[r2SCAN] tetragonal La5GaAl2 [I4/mcm], neutral vacancy on the aluminum sublattice, relative to the pure elements, supercell of 32 atoms: E_form = 1.6 eV
[r²SCAN+D3(BJ)] half-Heusler LiZnAs, (110) slab, 4.2 Å thin film: computed band gap = 1.7 eV [lab value: bulk LiZnAs (F-43m): band gap = 1.5 eV (direct)]
[r²SCAN+D3(BJ)-ATM] monoclinic Pd2AgCu9Sn4 [Pm]: DOS near EF (about ±0.4 eV) = 0.281 states/eV per atom
[LDA+U+SOC] hexagonal GdCd2 [P6/mmm], (11-20) slab, 4.9 Å thin film: work function Φ = 4.1 eV
[r²SCAN+SOC] rhombohedral Mo2C [R-3m], (11-20) slab, 7.4 Å thin film: DOS near EF (about ±0.2 eV) = 0.766 states/eV per atom
[r²SCAN+D3(BJ)] tetradymite-type Bi2Te2Se [R-3m], substitutional iodine impurity at the selenium site, on 1 of 7 sublattice sites: unit cell dimension a = 4.350 Å, cell parameter along the c axis = 30.87 Å, average bond length at the dopant site (6 nearest neighbors) = 3.330 Å, ΔV/V (per-atom volumes) = 1.797 %
[HISS+SOC] rhombohedral Sc2Te3 [R-3c], (0001) slab, 13.2 Å thin film (remark: doubtful: it includes the strain energy of another functional's geometry): γ_surf = 0.1 J/m^2
[rev-vdW-DF2] WVS4 [P-6m2], Cr substituting for V, 1 in 4: unit cell dimension a = 3.152 Å, cell parameter along the c axis = 12.05 Å, average bond length at the dopant site (6 nearest neighbors) = 2.315 Å, ΔV/V (per-atom volumes) = -1.228 %
[SevenNet-0 (machine-learned potential)] calcium titanate-type MgAl2O4, substitutional zinc impurity at the magnesium site, on 1 of 6 sublattice sites: energy of substitution = 2.9 eV
[PBEsol] tetragonal Ti6CuRhPt4 [I4/mmm]: cell volume per atom = 15 Å3/atom
[PET-MAD-S 1.6+D3(BJ) (machine-learned potential)] Cu2In2SiS6 [Cc], neutral In-on-Si antisite, 44-atom cell, from the pure elements: E_form = 1.9 eV
[PBEsol+DMFT] RhPtAl2 [Cmmm], neutral Rh-on-Al antisite, 32-atom cell: maximum long-time d-shell magnetic moment in the paramagnetic phase = 0.075 Bohr magnetons, largest instantaneous d-shell magnetic moment = 1.160 Bohr magnetons
[SCAN+rVV10] monoclinic ZrV6Sn4 [C2/m], neutral nitrogen at an interstitial site, supercell of 33 atoms: DOS near EF (about ±0.4 eV) = 0.609 states/eV per atom
[HSE06] tetragonal MgZn2SnSe4 [I-42m] (remark: doubtful: the cell and its end members may not have kept one structure): mixing energy relative to Zn3SnSe4 and Mg3SnSe4 in the I-42m structure = 11.91 meV per atom
[HSE06] tetragonal Ba2IrPtGe [P4/nmm]: DOS near EF (about ±0.4 eV) = 0.313 states/eV per atom
[PET-OMat-S (machine-learned potential)] monoclinic In2SnBr2I2 [C2/m], (110) slab, 12.4 Å thin film: γ_surf = 0.1 J/m^2
[PBEsol] monoclinic Ti5Te8 [C2/m], neutral vacancy on the tellurium sublattice (site 2 of 3), supercell of 26 atoms: DOS near EF (about ±0.4 eV) = 0.873 states/eV per atom
[r2SCAN] tetragonal LaRhGa4Si2 [P4/mmm]: formation energy = -0.5 eV/atom
[PBEsol] MgY5Sc4 [P4/mmm], neutral Y vacancy (site 3 of 3), 40-atom cell: DOS near EF (about ±0.4 eV) = 1.582 states/eV per atom
[PBEsol] trigonal RbTlZn2Sb2 [P-3m1]: compression modulus = 31 GPa
[MACE-MPA-0 (machine-learned potential)] UOTe [P4/nmm], Cl substituting for O, 1 in 8: energy of substitution = 4.5 eV
[r2SCAN] Th3P4-type Th3As4, substitutional germanium impurity at the arsenic site, on 1 of 16 sublattice sites: spectral reflectance at 589 nm = 42.60 %, 589 nm refractive index = 4.120, optical constant k at λ = 589 nm = 1.580, 193 nm refractive index = 1.763, optical constant k at λ = 193 nm = 2.628
[r2SCAN] trigonal TaSn2 [P3212], substitutional arsenic impurity at the tin site, on 1 of 18 sublattice sites: energy of substitution = -0.1 eV
[HSEsol] tetragonal BeCdSe2 [I-42d], (110) slab, 8.0 Å thin film: computed Eg^dir = 3.096 eV
[PBEsol] orthorhombic MoRu6Al5 [Immm], (001) slab, 19.0 Å thin film: γ_surf = 2.5 J/m^2
[LDA] rhombohedral Ba2Mg3Al [R-3m], neutral vacancy on the magnesium sublattice, relative to the pure elements, supercell of 24 atoms (remark: doubtful: it includes the strain energy of another functional's geometry): E_form = 1.2 eV
[r²SCAN+SOC] Y6SiTe3S2 [C2/m]: DOS near EF (about ±0.4 eV) = 0.363 states/eV per atom
[r2SCAN] In7P4As2Sb [Imm2]: unit cell dimension a = 4.283 Å, b = 4.283 Å, cell parameter along the c axis = 42.38 Å
[HSE06] monoclinic IrPt3Ge4 [Pm], neutral vacancy on the iridium sublattice, supercell of 32 atoms: DOS near EF (about ±0.4 eV) = 0.195 states/eV per atom
[r2SCAN] tetragonal RhCo2Ni2Al5 [P4/mmm], (110) slab, 4.0 Å thin film: γ_surf = 2.0 J/m^2
[optPBE-vdW] γ-TiCu [P4/nmm], substitutional tantalum impurity at the titanium site, on 1 of 16 sublattice sites: DOS near EF (about ±0.4 eV) = 0.604 states/eV per atom
[vdW-DF-cx] monoclinic PtNiZn3 [C2/c], (001) slab, 4.3 Å thin film (remark: doubtful: it includes the strain energy of another functional's geometry): γ_surf = 1.9 J/m^2